Computed values

HSE06 hybrid DFT predicts that Mg$_{7}$S$_{5}$Se$_{2}$ (R$\bar{3}$m, No. 166) ((0001)-plane biaxial strain: -2.4%) has an out-of-plane strain ε$_{⊥}$ for the (0001) orientation of 1.297 %.
r2SCAN meta-GGA predicts that Pt (R$\bar{3}$m, No. 166) ((0001)-plane biaxial strain: +2%) has an out-of-plane strain ε$_{⊥}$ for the (0001) orientation of -2.616 %.
HSE06+D3 predicts that AlAsSiS (P3m1, No. 156) ((0001)-plane biaxial strain: +0.5%) has an out-of-plane strain ε$_{⊥}$ for the (0001) orientation of -0.445 %.
r2SCAN meta-GGA gives Ni$_{2}$Co$_{4}$Ir (R3m, No. 160) ((0001)-plane biaxial strain: -2%) an out-of-plane strain ε$_{⊥}$ for the (0001) orientation of 1.210 %.
r2SCAN meta-GGA predicts that Mo$_{3}$W$_{2}$Nb$_{4}$ (P$\bar{3}$m1, No. 164) ((0001)-plane biaxial strain: -1%) has an out-of-plane strain ε$_{⊥}$ for the (0001) orientation of 1.191 %.
r2SCAN+D3(BJ) predicts that Ga$_{2}$TeSe (P6$_{3}$mc, No. 186) ((0001)-plane biaxial strain: -1.6%) has an out-of-plane strain ε$_{⊥}$ for the (0001) orientation of 0.805 %.
HSE06 hybrid DFT predicts that PtIrBaO$_{6}$ (P312, No. 149) ((0001)-plane biaxial strain: +1%) has an out-of-plane strain ε$_{⊥}$ for the (0001) orientation of -1.147 %.
r2SCAN+rVV10 gives SnZnSSe (P6$_{3}$mc, No. 186) ((0001)-plane biaxial strain: -1%) an out-of-plane strain ε$_{⊥}$ for the (0001) orientation of 0.840 %.
r2SCAN meta-GGA gives CuNb$_{6}$AsP (P$\bar{6}$, No. 174) ((0001)-plane biaxial strain: +2.4%) an out-of-plane strain ε$_{⊥}$ for the (0001) orientation of -2.402 %.
HSE06 hybrid DFT predicts that SrB$_{2}$PbO$_{6}$ (R$\bar{3}$, No. 148) ((0001)-plane biaxial strain: +3%) has an out-of-plane strain ε$_{⊥}$ for the (0001) orientation of -3.597 %.
HSE06+D3 gives Pt$_{2}$HfS$_{2}$Se$_{4}$ (P3m1, No. 156) ((0001)-plane biaxial strain: -2.4%) an out-of-plane strain ε$_{⊥}$ for the (0001) orientation of 3.565 %.
r2SCAN meta-GGA predicts that SnSi$_{7}$C$_{2}$Ge$_{6}$ (R3m, No. 160) ((0001)-plane biaxial strain: +0.8%) has an out-of-plane strain ε$_{⊥}$ for the (0001) orientation of -0.263 %.
r2SCAN+D3(BJ) predicts that NbMo3Se7Te (P3m1) (+1% biaxial strain in the (0001) plane) has an out-of-plane strain ε$_{⊥}$ for the (0001) orientation of -0.403 %.
r2SCAN meta-GGA gives TaZr$_{3}$C$_{2}$N$_{2}$ (R$\bar{3}$m, No. 166) ((0001)-plane biaxial strain: +1%) an out-of-plane strain ε$_{⊥}$ for the (0001) orientation of -0.678 %.
DFT (PBEsol) gives Co$_{2}$Nb (P6$_{3}$/mmc, No. 194) ((0001)-plane biaxial strain: -0.8%) an out-of-plane strain ε$_{⊥}$ for the (0001) orientation of 0.635 %.
r2SCAN+D3(BJ) predicts that Sb$_{3}$Ga$_{3}$N$_{5}$As (P3m1, No. 156) ((0001)-plane biaxial strain: +0.5%) has an out-of-plane strain ε$_{⊥}$ for the (0001) orientation of -0.263 %.
r2SCAN+rVV10 gives ScGe2BiTe5 (P3m1) (-3% biaxial strain in the (0001) plane) an out-of-plane strain ε$_{⊥}$ for the (0001) orientation of 2.291 %.
r2SCAN meta-GGA gives BaGe$_{7}$P$_{12}$ (R$\bar{3}$, No. 148) ((0001)-plane biaxial strain: +1%) an out-of-plane strain ε$_{⊥}$ for the (0001) orientation of -0.475 %.
rVV10 predicts that TiVSn2S8 (P-3m1) (-1.2% biaxial strain in the (0001) plane) has an out-of-plane strain ε$_{⊥}$ for the (0001) orientation of 1.040 %.
r2SCAN meta-GGA gives TiV2CrC4 (R3m) (+0.75% biaxial strain in the (0001) plane) an out-of-plane strain ε$_{⊥}$ for the (0001) orientation of -0.461 %.
r2SCAN meta-GGA predicts that InNi$_{2}$PdSb (P3m1, No. 156) ((0001)-plane biaxial strain: +2%) has an out-of-plane strain ε$_{⊥}$ for the (0001) orientation of -1.200 %.
r2SCAN meta-GGA gives In2Al6Sb5As3 (P3m1) (-0.5% biaxial strain in the (0001) plane) an out-of-plane strain ε$_{⊥}$ for the (0001) orientation of 0.223 %.
DFT (PBEsol) predicts that Mn$_{2}$CaSb$_{2}$ (P$\bar{3}$m1, No. 164) ((0001)-plane biaxial strain: +1%) (remark: not the ground state) has an out-of-plane strain ε$_{⊥}$ for the (0001) orientation of -1.014 %.
DFT (PBEsol) gives AuYO$_{2}$ (P6$_{3}$/mmc, No. 194) ((0001)-plane biaxial strain: -0.5%) an out-of-plane strain ε$_{⊥}$ for the (0001) orientation of 0.349 %.
r2SCAN meta-GGA predicts that Y$_{3}$PSb$_{2}$ (P$\bar{3}$m1, No. 164) ((0001)-plane biaxial strain: -0.75%) has an out-of-plane strain ε$_{⊥}$ for the (0001) orientation of 0.606 %.
rev-vdW-DF2 predicts that Ac$_{2}$SiI$_{2}$ (P$\bar{3}$m1, No. 164) ((0001)-plane biaxial strain: +2%) has an out-of-plane strain ε$_{⊥}$ for the (0001) orientation of -1.807 %.
r2SCAN meta-GGA predicts that WNb$_{6}$TaC$_{4}$ (P3m1, No. 156) ((0001)-plane biaxial strain: +1%) has an out-of-plane strain ε$_{⊥}$ for the (0001) orientation of -0.582 %.
r2SCAN+D3(BJ) predicts that 3R-Ta$_{2}$CS$_{2}$ ((0001)-plane biaxial strain: +2%) has an out-of-plane strain ε$_{⊥}$ for the (0001) orientation of -1.371 %.
r2SCAN+D3(BJ) predicts that Hf3S5Te (P3m1) (+3.6% biaxial strain in the (0001) plane) has an out-of-plane strain ε$_{⊥}$ for the (0001) orientation of -1.748 %.
r2SCAN meta-GGA predicts that Cr$_{2}$Se$_{3}$ (P$\bar{3}$1c, No. 163) ((0001)-plane biaxial strain: +1%) has an out-of-plane strain ε$_{⊥}$ for the (0001) orientation of -0.755 %.
DFT (PBEsol) predicts that Ba6Re2N6O (R-3) (+0.8% biaxial strain in the (0001) plane) has an out-of-plane strain ε$_{⊥}$ for the (0001) orientation of -0.652 %.
r2SCAN meta-GGA predicts that Hf$_{6}$NO (P$\bar{3}$, No. 147) ((0001)-plane biaxial strain: +2%) has an out-of-plane strain ε$_{⊥}$ for the (0001) orientation of -1.362 %.